DFT results

- [In(C<sub>4</sub>H<sub>5</sub>NO<sub>4</sub>)(H<sub>2</sub>O)<sub>3</sub>]⁺ cation in water, octahedral, singlet, ligand bound by 1 amine N and 2 carboxyl O; ligand, in any protonation state: L-aspartate: B3LYP-D4/C-PCM with 12 explicit outer waters In–O(ligand carboxyl) bond distance (mean) 2.203 Å, In–N(ligand amine) distance (mean) 2.231 Å, mean indium–oxygen distance for inner-sphere water ligands 2.193 Å, number of hydrogen bonds donated to outer-sphere water molecules 8, count of accepted hydrogen bonds from outer-sphere water 4
- [In(C<sub>2</sub>H<sub>3</sub>O<sub>2</sub>)<sub>2</sub>(H<sub>2</sub>O)<sub>4</sub>]⁺ cation in water, octahedral, singlet, ligand bound by 2 carboxyl O; ligand, in any protonation state: acetate: B3LYP-D4/C-PCM with 12 explicit outer waters In–O(ligand carboxyl) bond distance (mean) 2.175 Å, mean indium–oxygen distance for inner-sphere water ligands 2.204 Å, number of hydrogen bonds donated to outer-sphere water molecules 6, count of accepted hydrogen bonds from outer-sphere water 4
- [In(C<sub>3</sub>H<sub>7</sub>NO<sub>2</sub>)(OH)(H<sub>2</sub>O)<sub>4</sub>]²⁺ dissolved in water, octahedral, singlet, ligand bound by 1 carboxyl O, protonated at amine N; ligand, in any protonation state: β-alaninate: B3LYP-D4/C-PCM with 12 explicit outer waters In–O(ligand carboxyl) bond distance (mean) 2.184 Å, mean bond length ⟨In–OH⟩ 2.116 Å, mean indium–oxygen distance for inner-sphere water ligands 2.219 Å, number of hydrogen bonds donated to outer-sphere water molecules 8, count of accepted hydrogen bonds from outer-sphere water 4